RbFeMo2O8 [P-3m1], -1.5% uniaxial strain along [1-100] / DFT (LDA) / magnetic moment per atom 0.08 μB per atom
Ru2YSi2 [No. 139] / DFT-r2SCAN / V/N 16.6 Å³/atom
LiRuSn4 [I4/mcm] / DFT-r2SCAN / computed band-gap energy 0.00 eV
zinc tungsten oxide (ZnWO4) [No. 13], +0.75% uniaxial strain parallel to [100] / DFT-PBEsol / maximum first-shell bond length around zinc 2.195 Å / average transverse strain -0.239 %